Relaxed structures from a DFT study of Bi on Se's site in Ge4Se3S (P-1)

They can include metastable forms and reference structures, such as a clean host or a free molecule. Learned potentials proposed many of the starting structures, and made any amorphous part.

A periodic cell (BiGe72S18Se53, charge +3), relaxed in r2SCAN+rVV10:
144
Lattice="7.2487 8.5952 -10.8559 7.1351 8.7137 10.8612 10.3895 -8.62 10.8881" pbc="T T T"
S 5.468 6.36 -7.111
Ge 7.759 6.839 -6.92
Ge 10.52 9.919 -6.473
Ge 7.572 4.649 -4.13
Ge 13.431 4.623 -4.082
Ge 10.067 7.579 -4.104
Se 10.097 5.029 -3.842
S 12.462 7.947 -3.773
Se 4.704 2.164 -1.61
Se 10.581 2.151 -1.642
Se 7.12 5.076 -1.639
Se 13.01 5.054 -1.596
Se 9.554 7.909 -1.613
Se 11.971 10.838 -1.62
Ge 2.203 1.796 -1.474
Ge 8.063 1.813 -1.447
Ge 13.814 1.806 -1.41
Ge 7.022 7.603 -1.422
Ge 12.897 7.6 -1.399
Ge 11.78 13.375 -1.418
Ge 4.611 4.721 -1.345
Ge 10.489 4.691 -1.339
Ge 9.486 10.434 -1.236
Ge 17.502 1.102 0.411
Ge 11.912 1.052 1.329
Ge 10.867 6.812 1.34
Ge 15.649 12.569 1.342
Ge 5.93 1.071 1.442
Ge 8.519 3.904 1.423
Ge 16.719 6.792 1.375
Ge 13.298 9.67 1.423
Se 15.206 0.644 1.5
Ge 14.379 3.943 1.454
Se 11.851 3.58 1.647
Se 8.355 6.441 1.6
Se 14.208 6.464 1.629
Se 10.772 9.345 1.641
Se 16.657 9.324 1.635
Se 13.142 12.208 1.605
Se 15.533 15.125 1.558
Se 9.396 0.664 1.654
Se 5.973 3.595 1.651
Se 3.398 0.701 1.851
Se 17.859 3.197 1.998
S 4.119 -2.25 3.839
S 10.008 -2.239 3.819
Se 12.364 0.687 3.836
S 8.937 3.544 3.791
S 7.865 9.312 3.799
S 13.721 9.334 3.801
Se 6.449 0.708 3.903
Bi 18.121 1.098 3.902
S 3.226 3.633 3.896
S 14.702 3.573 3.852
Se 5.426 6.504 3.853
Se 11.263 6.477 3.853
Se 17.123 6.563 3.9
Se 10.182 12.238 3.851
Se 16.05 12.273 3.852
Ge 14.882 1.156 3.988
Ge 6.507 -1.86 4.146
Ge 12.391 -1.879 4.138
Ge 8.99 1.125 4.137
Ge 11.316 3.932 4.144
Ge 7.951 6.891 4.093
Ge 13.776 6.911 4.124
Ge 10.248 9.691 4.128
Ge 16.092 9.725 4.138
Ge 12.698 12.631 4.089
Ge 5.597 3.996 4.155
Ge 16.939 4.159 4.627
Ge 8.703 -1.042 6.732
Ge 11.037 1.732 6.728
Ge 7.632 4.733 6.709
Ge 13.439 4.714 6.679
Ge 9.939 7.537 6.706
Ge 15.81 7.613 6.695
Ge 12.371 10.537 6.742
Ge 18.256 10.528 6.731
Ge 12.067 -3.982 6.8
Ge 14.552 -1.034 6.755
Ge 5.186 1.754 6.758
Ge 19.36 4.746 6.795
Ge 16.89 1.791 6.936
Se 8.721 -3.595 7.027
Se 14.593 -3.585 7.047
Se 7.698 2.188 7.018
Se 13.592 2.162 6.977
S 10.001 5.113 7.05
S 15.861 5.115 6.977
Se 6.561 7.973 6.961
Se 12.446 7.984 6.994
Se 18.323 7.974 7.024
S 11.094 -0.683 7.073
S 16.962 -0.618 7.08
S 21.726 5.133 7.101
S 14.75 10.932 7.057
S 20.642 10.905 7.088
Se 19.401 2.203 7.159
Se 9.13 -6.378 9.202
Se 8.184 -0.697 9.227
Se 14.048 -0.683 9.235
Se 10.619 2.206 9.225
Se 7.063 5.097 9.209
Se 12.983 5.073 9.177
Se 9.487 7.981 9.207
Se 15.363 7.982 9.201
Se 21.208 7.996 9.241
Se 11.629 -3.563 9.301
Se 18.802 5.1 9.253
Se 16.43 2.248 9.36
Ge 10.461 4.741 9.416
Ge 16.291 4.784 9.409
Ge 6.999 7.6 9.409
Ge 9.11 -3.798 9.527
Ge 11.522 -1.007 9.454
Ge 8.123 1.837 9.533
Ge 13.905 1.855 9.501
Ge 12.862 7.609 9.483
Ge 18.697 7.641 9.531
Ge 15.357 -1.816 12.245
Ge 20.15 3.945 12.237
Ge 14.273 3.996 12.225
Ge 22.53 6.805 12.245
Ge 17.799 1.046 12.323
Ge 11.936 1.066 12.288
Ge 16.697 6.841 12.316
Ge 13.085 -4.786 12.402
Ge 10.819 6.897 12.367
Se 12.842 -2.238 12.536
Se 15.271 0.722 12.526
Se 11.768 3.609 12.481
Se 17.649 3.585 12.52
Se 14.168 6.533 12.514
Se 20.03 6.482 12.513
S 12.371 0.711 14.664
Se 14.678 3.649 14.72
Ge 12.437 -1.702 15.013
Ge 14.747 1.1 14.998
Ge 11.333 4.036 14.976
Ge 17.201 4.048 14.993
Ge 16.957 1.868 17.524
Ge 14.395 -1.04 17.609
S 19.292 2.274 17.936

A periodic cell (BiGe72S18Se53, atomic moments summing to 0.7 μB), relaxed in r2SCAN+rVV10:
144
Lattice="7.2487 8.5952 -10.8559 7.1351 8.7137 10.8612 10.3895 -8.62 10.8881" pbc="T T T"
S 5.424 6.349 -7.083
Ge 7.794 6.625 -6.639
Ge 7.539 4.623 -4.113
Ge 13.411 4.642 -4.123
Ge 10.028 7.597 -4.123
Ge 12.351 10.416 -4.102
Se 10.064 5.042 -3.85
S 12.409 7.988 -3.79
Se 4.686 2.179 -1.623
Se 10.568 2.172 -1.642
Se 7.111 5.08 -1.606
Se 12.978 5.084 -1.628
Se 9.502 7.944 -1.637
Se 11.915 10.856 -1.594
Ge 2.16 1.847 -1.419
Ge 8.045 1.832 -1.421
Ge 13.896 1.857 -1.45
Ge 10.47 4.708 -1.354
Ge 6.977 7.613 -1.406
Ge 12.847 7.627 -1.425
Ge 11.76 13.393 -1.417
Ge 4.606 4.717 -1.342
Ge 9.416 10.478 -1.323
Ge 17.669 1.151 1.121
Ge 11.913 1.048 1.351
Ge 6.05 1.05 1.385
Ge 8.505 3.909 1.445
Ge 14.369 3.916 1.419
Ge 10.86 6.822 1.36
Ge 16.743 6.824 1.363
Ge 13.288 9.685 1.439
Ge 15.653 12.593 1.369
Se 15.208 0.677 1.513
Se 17.701 3.666 1.549
Se 9.409 0.674 1.622
Se 8.356 6.449 1.631
Se 14.236 6.442 1.637
Se 13.138 12.216 1.635
Se 3.547 0.696 1.707
Se 5.976 3.593 1.654
Se 11.849 3.584 1.653
Se 10.758 9.355 1.651
Se 16.634 9.364 1.659
Se 15.541 15.124 1.733
S 4.128 -2.213 3.843
S 10 -2.221 3.802
S 8.947 3.549 3.809
S 14.844 3.507 3.783
S 3.085 3.633 3.793
Se 5.402 6.526 3.84
S 7.842 9.33 3.791
S 13.721 9.316 3.808
Se 10.151 12.249 3.838
Se 6.492 0.729 3.883
Se 12.343 0.708 3.851
Bi 18.158 0.757 3.858
Se 11.273 6.489 3.859
Se 17.159 6.464 3.853
Se 16.064 12.223 3.863
Ge 14.92 1.094 4.002
Ge 17.218 3.874 4.037
Ge 12.381 -1.837 4.139
Ge 9.021 1.115 4.12
Ge 11.322 3.936 4.144
Ge 5.449 3.988 4.134
Ge 7.923 6.909 4.12
Ge 13.795 6.898 4.133
Ge 10.222 9.702 4.132
Ge 16.11 9.687 4.144
Ge 12.658 12.663 4.119
Ge 18.579 12.662 4.146
Ge 6.514 -1.825 4.156
Ge 3.237 1.237 4.212
Ge 8.654 -0.985 6.726
Ge 14.539 -1.019 6.749
Ge 13.473 4.742 6.74
Ge 15.774 7.555 6.75
Ge 12.363 10.531 6.75
Ge 18.22 10.531 6.735
Ge 12.061 -3.977 6.751
Ge 10.99 1.802 6.751
Ge 16.84 1.811 6.833
Ge 7.577 4.776 6.75
Ge 19.336 4.754 6.755
Ge 9.895 7.58 6.76
Se 14.588 -3.572 7.043
Se 8.689 -3.537 6.99
Se 7.641 2.23 7.03
Se 13.526 2.194 7.015
Se 12.42 7.979 7.03
Se 18.291 7.976 7.025
S 20.602 10.925 7.049
S 11.04 -0.619 7.066
S 16.921 -0.624 7.116
Se 19.379 2.198 7.07
S 15.851 5.124 7.068
S 21.717 5.133 7.099
S 9.959 5.155 7.079
S 14.742 10.893 7.077
Se 9.166 -6.396 9.172
Se 11.608 -3.52 9.232
Se 14 -0.662 9.226
Se 8.125 -0.647 9.213
Se 10.553 2.249 9.246
Se 7.037 5.142 9.239
Se 12.927 5.108 9.222
Se 18.798 5.114 9.232
Se 15.336 8.005 9.243
Se 21.205 8.026 9.231
Se 16.418 2.242 9.31
Se 9.453 8.031 9.26
Ge 11.471 -0.982 9.434
Ge 10.4 4.787 9.448
Ge 16.268 4.791 9.44
Ge 9.091 -3.864 9.485
Ge 8.045 1.887 9.528
Ge 13.899 1.874 9.521
Ge 12.832 7.64 9.53
Ge 18.704 7.65 9.524
Ge 6.95 7.678 9.516
Ge 15.374 -1.771 12.23
Ge 14.266 4.004 12.221
Ge 20.138 3.97 12.226
Ge 13.025 -4.677 12.299
Ge 11.906 1.099 12.306
Ge 17.787 1.078 12.311
Ge 22.561 6.818 12.285
Ge 16.687 6.851 12.299
Ge 10.811 6.874 12.356
Se 12.87 -2.143 12.491
Se 15.261 0.76 12.52
Se 11.765 3.638 12.506
Se 17.636 3.615 12.502
Se 14.159 6.533 12.528
Se 20.037 6.507 12.51
S 12.346 0.725 14.671
Se 14.677 3.664 14.719
Ge 12.419 -1.705 14.989
Ge 14.726 1.112 15.003
Ge 17.201 4.069 14.993
Ge 14.402 -1.039 17.607
Ge 16.881 1.922 17.564
Se 16.926 -0.62 17.902
S 19.249 2.308 17.958

A periodic cell (BiGe72S18Se53, charge -1), relaxed in r2SCAN+rVV10:
144
Lattice="7.2487 8.5952 -10.8559 7.1351 8.7137 10.8612 10.3895 -8.62 10.8881" pbc="T T T"
S 5.453 6.333 -7.071
Ge 7.844 6.62 -6.693
Ge 7.553 4.627 -4.14
Ge 10.02 7.605 -4.116
Se 10.08 5.045 -3.849
S 12.412 7.979 -3.798
Se 9.037 10.82 -3.8
Se 4.705 2.161 -1.63
Se 10.579 2.16 -1.635
Se 7.129 5.063 -1.619
Se 12.997 5.07 -1.632
Se 9.502 7.94 -1.617
Se 11.934 10.839 -1.613
Ge 2.166 1.847 -1.406
Ge 8.049 1.83 -1.429
Ge 13.93 1.837 -1.43
Ge 10.485 4.694 -1.35
Ge 6.975 7.608 -1.395
Ge 12.853 7.619 -1.431
Ge 11.784 13.378 -1.417
Ge 4.625 4.694 -1.343
Ge 9.425 10.476 -1.298
Ge 6.093 1.038 1.348
Ge 17.784 1.071 1.256
Ge 11.96 1.021 1.361
Ge 8.525 3.905 1.438
Ge 14.411 3.885 1.442
Ge 10.876 6.814 1.357
Ge 16.766 6.8 1.369
Ge 13.309 9.668 1.438
Ge 15.675 12.57 1.358
Se 9.437 0.677 1.621
Se 15.257 0.668 1.577
Se 6.006 3.582 1.636
Se 11.886 3.563 1.643
Se 17.736 3.62 1.599
Se 8.367 6.45 1.639
Se 14.253 6.425 1.644
Se 10.781 9.345 1.646
Se 16.658 9.339 1.63
Se 13.156 12.202 1.632
Se 3.587 0.701 1.666
Se 15.555 15.093 1.675
S 4.131 -2.211 3.828
S 10.002 -2.228 3.81
S 8.968 3.531 3.805
S 14.861 3.503 3.808
S 3.1 3.61 3.799
Se 5.409 6.509 3.845
S 7.858 9.322 3.792
S 13.752 9.298 3.807
Se 10.163 12.238 3.845
Se 6.519 0.709 3.852
Se 12.333 0.694 3.859
Se 11.285 6.471 3.859
Se 17.157 6.492 3.869
Se 16.07 12.207 3.866
Bi 18.145 0.761 3.996
Ge 6.524 -1.835 4.141
Ge 12.388 -1.843 4.142
Ge 9.04 1.098 4.113
Ge 14.916 1.082 4.076
Ge 11.349 3.915 4.129
Ge 17.24 3.887 4.101
Ge 5.461 3.964 4.116
Ge 7.928 6.906 4.129
Ge 13.813 6.883 4.134
Ge 10.238 9.696 4.132
Ge 16.15 9.664 4.124
Ge 12.677 12.657 4.116
Ge 18.582 12.666 4.147
Ge 3.242 1.194 4.156
Ge 6.184 -3.972 6.73
Ge 8.662 -0.997 6.736
Ge 16.918 1.75 6.695
Ge 5.105 1.807 6.716
Ge 10.997 1.8 6.748
Ge 13.468 4.741 6.748
Ge 7.586 4.759 6.741
Ge 12.38 10.526 6.743
Ge 18.237 10.522 6.739
Ge 12.073 -3.992 6.752
Ge 14.554 -1.026 6.767
Ge 19.354 4.74 6.767
Ge 15.775 7.548 6.753
Ge 9.9 7.572 6.758
Se 8.713 -3.551 7.01
Se 14.597 -3.584 7.04
Se 7.652 2.212 7.013
Se 13.518 2.198 7.035
Se 12.427 7.972 7.023
Se 18.302 7.969 7.025
S 16.933 -0.671 7.127
S 11.05 -0.627 7.071
S 15.843 5.132 7.087
S 21.74 5.13 7.096
S 9.971 5.15 7.075
S 14.763 10.895 7.064
S 20.623 10.91 7.061
Se 9.2 -6.43 9.199
Se 11.627 -3.537 9.239
Se 8.13 -0.656 9.225
Se 10.556 2.238 9.242
Se 7.055 5.119 9.229
Se 12.926 5.103 9.238
Se 18.807 5.104 9.25
Se 15.348 8.001 9.246
Se 21.223 8.004 9.237
Se 14.007 -0.676 9.25
Se 16.442 2.219 9.27
Se 9.461 8.021 9.254
Ge 11.481 -0.994 9.443
Ge 10.402 4.778 9.447
Ge 9.113 -3.904 9.514
Ge 8.044 1.883 9.514
Ge 13.941 1.864 9.538
Ge 16.28 4.748 9.459
Ge 12.839 7.635 9.528
Ge 18.715 7.636 9.529
Ge 6.952 7.665 9.532
Ge 15.381 -1.783 12.231
Ge 14.275 3.992 12.214
Ge 20.153 3.97 12.227
Ge 13.023 -4.685 12.313
Ge 11.928 1.086 12.299
Ge 17.804 1.075 12.3
Ge 16.707 6.848 12.297
Ge 22.574 6.832 12.305
Ge 10.825 6.869 12.327
Se 12.873 -2.14 12.508
Se 15.284 0.749 12.515
Se 11.769 3.631 12.507
Se 17.647 3.614 12.512
Se 14.181 6.522 12.509
Se 20.05 6.5 12.512
S 12.366 0.726 14.672
Se 14.689 3.649 14.72
Ge 12.422 -1.701 15.001
Ge 14.75 1.1 15.002
Ge 17.211 4.065 15.005
Ge 14.42 -1.048 17.607
Ge 16.887 1.919 17.579
Se 16.943 -0.625 17.898
S 19.261 2.299 17.952

A periodic cell (BiGe72S18Se53, charge +3), relaxed in r2SCAN+rVV10:
144
Lattice="7.2487 8.5952 -10.8559 7.1351 8.7137 10.8612 10.3895 -8.62 10.8881" pbc="T T T"
S 5.476 6.367 -7.126
Ge 7.768 6.831 -6.944
Ge 10.508 9.961 -6.411
Ge 13.427 4.645 -4.083
Ge 7.562 4.671 -4.124
Ge 10.062 7.6 -4.098
Se 10.089 5.05 -3.84
S 12.456 7.971 -3.765
Se 4.694 2.183 -1.604
Se 10.573 2.171 -1.64
Se 7.11 5.099 -1.639
Se 13.005 5.071 -1.595
Se 9.543 7.933 -1.613
Se 11.964 10.861 -1.607
Ge 2.196 1.813 -1.48
Ge 8.056 1.83 -1.443
Ge 13.803 1.825 -1.421
Ge 7.008 7.629 -1.438
Ge 12.896 7.618 -1.394
Ge 11.771 13.4 -1.423
Ge 4.602 4.742 -1.349
Ge 10.482 4.712 -1.337
Ge 9.475 10.459 -1.247
Ge 17.489 1.113 0.379
Ge 11.909 1.071 1.328
Ge 10.862 6.822 1.343
Ge 15.65 12.562 1.335
Ge 8.507 3.914 1.428
Ge 14.365 3.962 1.437
Ge 16.715 6.809 1.366
Ge 13.289 9.678 1.415
Se 15.199 0.649 1.477
Ge 5.892 1.089 1.469
Se 15.539 15.119 1.537
Se 8.35 6.452 1.599
Se 14.205 6.482 1.633
Se 16.648 9.338 1.638
Se 10.765 9.355 1.639
Se 13.139 12.217 1.599
Se 9.394 0.68 1.666
Se 5.956 3.607 1.654
Se 11.84 3.596 1.65
Se 3.353 0.707 1.885
Se 17.85 3.234 1.983
S 4.117 -2.243 3.843
S 10.016 -2.221 3.821
Se 12.386 0.702 3.832
Bi 18.149 1.085 3.829
S 8.931 3.564 3.797
S 14.708 3.579 3.83
S 7.86 9.328 3.791
S 13.711 9.348 3.798
Se 10.181 12.248 3.848
Se 6.439 0.723 3.916
S 3.214 3.665 3.903
Se 5.421 6.527 3.853
Se 11.256 6.492 3.858
Se 17.114 6.57 3.89
Se 16.046 12.287 3.85
Ge 14.906 1.167 3.959
Ge 12.401 -1.864 4.135
Ge 6.504 -1.848 4.15
Ge 8.982 1.147 4.147
Ge 7.945 6.908 4.091
Ge 13.77 6.926 4.131
Ge 10.244 9.702 4.123
Ge 16.08 9.739 4.141
Ge 12.699 12.634 4.081
Ge 11.313 3.947 4.151
Ge 5.59 4.02 4.161
Ge 16.959 4.149 4.55
Ge 8.703 -1.024 6.729
Ge 14.554 -1.017 6.745
Ge 11.036 1.75 6.732
Ge 13.45 4.733 6.688
Ge 7.63 4.753 6.709
Ge 9.943 7.548 6.7
Ge 15.806 7.615 6.701
Ge 18.243 10.546 6.731
Ge 12.364 10.558 6.748
Ge 12.065 -3.963 6.798
Ge 5.179 1.779 6.778
Ge 19.354 4.77 6.791
Ge 16.881 1.815 6.911
Se 8.717 -3.577 7.024
Se 14.591 -3.568 7.042
Se 7.691 2.21 7.029
Se 13.585 2.182 6.977
S 15.865 5.129 6.983
Se 12.447 8.003 6.995
Se 18.318 7.993 7.021
S 11.092 -0.666 7.07
S 16.963 -0.602 7.065
Se 19.399 2.226 7.144
S 10.002 5.125 7.052
S 21.724 5.154 7.098
S 20.63 10.925 7.08
S 14.742 10.954 7.061
Se 9.12 -6.359 9.185
Se 8.184 -0.683 9.227
Se 14.05 -0.667 9.226
Se 10.617 2.221 9.228
Se 7.057 5.122 9.21
Se 12.98 5.092 9.182
Se 9.489 7.998 9.202
Se 15.359 8.001 9.204
Se 21.204 8.015 9.232
Se 11.629 -3.546 9.3
Se 16.436 2.26 9.344
Se 18.802 5.115 9.252
Ge 11.524 -0.989 9.45
Ge 10.459 4.757 9.418
Ge 16.287 4.798 9.403
Ge 7.006 7.622 9.399
Ge 9.109 -3.779 9.524
Ge 8.125 1.85 9.542
Ge 13.911 1.87 9.499
Ge 12.858 7.629 9.485
Ge 18.694 7.654 9.527
Ge 15.354 -1.793 12.244
Ge 14.272 4.017 12.224
Ge 20.147 3.955 12.234
Ge 22.53 6.808 12.23
Ge 11.926 1.082 12.287
Ge 17.791 1.068 12.315
Ge 16.699 6.858 12.319
Ge 13.083 -4.762 12.402
Ge 10.819 6.916 12.373
Se 12.841 -2.218 12.534
Se 15.262 0.745 12.521
Se 11.764 3.626 12.484
Se 17.645 3.606 12.517
Se 20.031 6.492 12.508
Se 14.17 6.555 12.52
S 12.362 0.732 14.664
Se 14.676 3.666 14.72
Ge 12.428 -1.681 15.011
Ge 14.741 1.116 14.995
Ge 11.332 4.044 14.977
Ge 17.201 4.063 14.991
Ge 16.953 1.889 17.51
Ge 14.392 -1.02 17.601
Se 16.948 -0.626 17.846
S 19.287 2.292 17.93

A periodic cell (BiGe72S18Se53, charge +3), relaxed in r2SCAN+rVV10:
144
Lattice="7.2487 8.5952 -10.8559 7.1351 8.7137 10.8612 10.3895 -8.62 10.8881" pbc="T T T"
S 5.451 6.397 -7.111
Ge 7.739 6.894 -6.916
Ge 13.414 4.648 -4.08
Ge 7.555 4.675 -4.141
Ge 10.044 7.603 -4.11
Se 10.081 5.052 -3.844
S 12.439 7.969 -3.776
Se 4.684 2.179 -1.62
Se 10.564 2.172 -1.645
Se 7.1 5.095 -1.647
Se 12.988 5.077 -1.595
Se 9.531 7.928 -1.617
Se 11.953 10.856 -1.616
Ge 2.183 1.804 -1.486
Ge 8.047 1.834 -1.452
Ge 13.803 1.828 -1.408
Ge 7.001 7.619 -1.418
Ge 12.873 7.623 -1.403
Ge 11.769 13.396 -1.428
Ge 4.592 4.735 -1.349
Ge 10.469 4.712 -1.343
Ge 9.464 10.452 -1.246
Ge 17.507 1.139 0.412
Ge 11.906 1.067 1.336
Ge 10.862 6.831 1.34
Ge 15.622 12.607 1.341
Ge 5.949 1.086 1.415
Ge 8.532 3.922 1.415
Ge 16.711 6.8 1.384
Ge 13.281 9.703 1.417
Se 15.2 0.681 1.509
Ge 14.383 3.957 1.469
Se 5.987 3.612 1.622
Se 8.353 6.458 1.595
Se 14.202 6.483 1.634
Se 16.643 9.335 1.633
Se 10.759 9.363 1.637
Se 13.118 12.244 1.604
Se 15.513 15.162 1.559
Se 9.381 0.682 1.651
Se 11.85 3.594 1.651
Se 3.408 0.719 1.795
Se 17.865 3.212 1.968
S 4.098 -2.222 3.833
S 9.989 -2.219 3.816
Se 12.352 0.709 3.838
S 8.937 3.56 3.784
Se 5.421 6.518 3.842
Se 11.255 6.494 3.849
S 7.857 9.33 3.795
S 13.709 9.358 3.793
Se 16.031 12.294 3.847
Se 6.426 0.729 3.89
Bi 18.132 1.164 3.909
S 3.246 3.637 3.868
S 14.692 3.589 3.864
Se 17.11 6.584 3.914
Se 10.168 12.261 3.853
Ge 14.881 1.172 4
Ge 12.376 -1.853 4.138
Ge 6.486 -1.841 4.142
Ge 8.976 1.141 4.133
Ge 11.314 3.947 4.146
Ge 5.613 4.009 4.124
Ge 7.941 6.909 4.088
Ge 13.765 6.933 4.122
Ge 10.24 9.713 4.123
Ge 16.077 9.745 4.134
Ge 12.685 12.668 4.09
Ge 18.561 12.654 4.114
Ge 19.671 6.909 4.163
Ge 3.302 1.317 4.306
Ge 16.897 4.205 4.734
Ge 8.673 -1.021 6.734
Ge 11.016 1.74 6.723
Ge 7.617 4.743 6.701
Ge 13.401 4.726 6.675
Ge 9.923 7.551 6.694
Ge 21.626 7.572 6.748
Ge 15.799 7.653 6.678
Ge 12.355 10.565 6.736
Ge 18.244 10.556 6.729
Ge 12.042 -3.96 6.803
Ge 14.525 -1.007 6.759
Ge 5.153 1.778 6.762
Ge 19.348 4.75 6.788
Ge 16.861 1.808 6.944
Se 8.7 -3.57 7.026
Se 14.568 -3.557 7.046
Se 7.672 2.199 7.014
Se 13.567 2.181 6.976
S 9.992 5.125 7.041
S 15.834 5.14 6.956
Se 12.431 8.007 6.987
Se 18.309 7.999 7.016
S 11.068 -0.672 7.072
S 16.933 -0.595 7.085
Se 19.378 2.212 7.148
S 21.71 5.145 7.09
S 20.626 10.929 7.09
S 14.734 10.957 7.053
Se 9.118 -6.358 9.2
Se 8.161 -0.675 9.228
Se 14.02 -0.66 9.239
Se 10.597 2.224 9.217
Se 7.054 5.11 9.2
Se 12.968 5.096 9.174
Se 18.791 5.119 9.243
Se 9.475 7.996 9.196
Se 15.345 8.005 9.184
Se 21.19 8.017 9.238
Se 11.61 -3.548 9.306
Se 16.406 2.268 9.367
Ge 10.442 4.759 9.411
Ge 16.287 4.801 9.41
Ge 6.98 7.616 9.402
Ge 9.089 -3.783 9.525
Ge 11.494 -0.989 9.453
Ge 8.1 1.859 9.529
Ge 13.875 1.879 9.502
Ge 12.846 7.635 9.474
Ge 18.677 7.663 9.523
Ge 15.339 -1.786 12.239
Ge 14.253 4.016 12.23
Ge 20.135 3.97 12.242
Ge 22.513 6.845 12.246
Ge 11.917 1.083 12.289
Ge 17.784 1.07 12.321
Ge 16.679 6.859 12.317
Ge 13.085 -4.76 12.382
Ge 10.805 6.903 12.357
Se 12.829 -2.215 12.539
Se 15.256 0.75 12.53
Se 11.747 3.628 12.475
Se 17.63 3.609 12.519
Se 20.01 6.506 12.511
Se 14.148 6.555 12.511
S 12.352 0.728 14.665
Se 14.658 3.669 14.722
Ge 14.724 1.12 15.002
Ge 17.181 4.069 14.994
Ge 16.937 1.887 17.516
Se 16.93 -0.63 17.837
S 19.272 2.293 17.928

A periodic cell (BiGe32S8Se23, charge +3), relaxed in HSE06:
64
Lattice="-11.7588 0.0165 -0.0215 3.5389 -2.9523 -10.8487 -3.7098 -11.5476 0.0072" pbc="T T T"
Ge -0.404 -13.383 -10.387
Ge -7.02 -7.66 -9.563
Ge -1.137 -7.692 -9.488
Ge 1.275 -4.827 -9.504
Ge -5.976 -13.387 -9.448
Ge -3.453 -10.501 -9.382
Ge -4.548 -4.74 -9.361
Se -2.685 -13.824 -9.349
Ge -9.266 -10.676 -9.349
Se -7.089 -5.093 -9.336
Se -5.964 -10.853 -9.188
Se -9.502 -8.121 -9.249
Se -3.628 -7.989 -9.204
Se -1.212 -5.171 -9.215
Se -8.49 -13.769 -9.032
Se 0.02 -11.303 -8.854
S -9.984 -5.192 -7.137
Bi -11.417 -13.384 -7.017
S -3.099 -10.871 -6.954
S -8.737 -10.835 -6.977
Se -6.568 -7.87 -7.036
Se -0.684 -7.927 -6.961
S -4.103 -5.124 -7.004
Se -1.735 -2.199 -6.973
Ge -7.695 -4.765 -6.948
Ge -2.941 -13.289 -6.811
Ge -9.896 -7.607 -6.751
Ge -6.404 -10.387 -6.702
Ge -4.055 -7.511 -6.705
Ge -1.711 -4.76 -6.702
Ge -8.661 -13.156 -6.485
Ge -0.832 -10.33 -6.274
Ge -4.256 -9.871 -4.286
Ge -11.258 -3.971 -4.158
Ge -7.929 -6.903 -4.106
Ge -1.989 -6.913 -4.14
Ge -5.407 -3.968 -4.104
Ge -3.033 -1.221 -4.104
Ge -10.228 -9.727 -4.045
Ge -8.915 -1.158 -3.974
Se -4.16 -12.38 -3.902
S -1.89 -9.419 -3.883
S -7.87 -9.327 -3.777
Se -11.237 -6.506 -3.835
Se -5.401 -6.52 -3.831
S -8.86 -3.553 -3.811
S -3.002 -3.607 -3.79
Se -10.12 -12.266 -3.738
Se -4.926 -9.319 -1.694
Se -11.79 -3.617 -1.655
Se -10.771 -9.352 -1.554
Se -8.345 -6.468 -1.611
Se -2.449 -6.518 -1.628
Se -5.902 -3.636 -1.601
Se -3.469 -0.719 -1.607
Ge -13.246 -9.72 -1.488
Se -9.367 -0.694 -1.529
Ge -7.458 -9.728 -1.418
Ge -4.963 -6.756 -1.354
Ge -2.567 -3.97 -1.419
Ge -8.431 -3.938 -1.425
Ge -0.099 -1.137 -1.415
Ge -10.852 -6.792 -1.323
Ge -5.956 -1.122 -1.246

A periodic cell (BiGe32S8Se23, charge +2, net moment 1 μB), relaxed in HSE06:
64
Lattice="-11.7588 0.0165 -0.0215 3.5389 -2.9523 -10.8487 -3.7098 -11.5476 0.0072" pbc="T T T"
Ge -0.357 -13.372 -10.339
Ge -7.01 -7.662 -9.572
Ge -5.871 -13.42 -9.492
Ge -1.114 -7.695 -9.463
Ge 1.289 -4.818 -9.489
Ge -9.251 -10.666 -9.383
Ge -4.537 -4.763 -9.403
Se -2.612 -13.825 -9.272
Ge -3.377 -10.536 -9.345
Se -7.085 -5.107 -9.322
Se -5.885 -10.882 -9.217
Se -9.494 -8.116 -9.24
Se -3.599 -8.019 -9.194
Se -1.203 -5.171 -9.205
Se -8.394 -13.776 -9.145
Se -11.707 -11.269 -8.863
Se -6.55 -7.905 -7.057
S -9.984 -5.191 -7.13
Bi -11.361 -13.395 -7.002
S -8.693 -10.879 -7.028
S -4.112 -5.123 -7.036
Se -1.744 -2.208 -6.997
S -3.059 -10.898 -6.925
Se -0.675 -7.93 -6.944
Ge -7.688 -4.74 -6.936
Ge -2.926 -13.323 -6.7
Ge -6.367 -10.428 -6.743
Ge -9.891 -7.598 -6.746
Ge -4.051 -7.51 -6.712
Ge -1.725 -4.754 -6.705
Ge -8.596 -13.232 -6.637
Ge -0.804 -10.345 -6.231
Ge -4.289 -9.849 -4.257
Ge -11.289 -3.96 -4.155
Ge -10.23 -9.73 -4.061
Ge -7.935 -6.907 -4.125
Ge -2.014 -6.901 -4.129
Ge -5.432 -3.961 -4.113
Ge -3.091 -1.194 -4.113
Ge -8.987 -1.121 -3.997
Se -4.236 -12.347 -3.853
Se -10.176 -12.268 -3.764
S -1.925 -9.384 -3.849
S -7.87 -9.327 -3.773
Se -11.261 -6.496 -3.822
Se -5.412 -6.516 -3.827
S -3.04 -3.59 -3.777
S -8.907 -3.525 -3.807
Se -4.931 -9.32 -1.669
Se -11.832 -3.612 -1.659
Se -10.759 -9.354 -1.581
Se -8.353 -6.454 -1.634
Se -2.474 -6.497 -1.619
Se -5.94 -3.62 -1.614
Se -3.522 -0.697 -1.61
Ge -13.245 -9.709 -1.462
Se -9.407 -0.687 -1.532
Ge -7.47 -9.716 -1.405
Ge -2.602 -3.954 -1.411
Ge -8.463 -3.926 -1.426
Ge -0.141 -1.132 -1.373
Ge -10.847 -6.804 -1.313
Ge -4.984 -6.759 -1.345
Ge -6.008 -1.103 -1.271
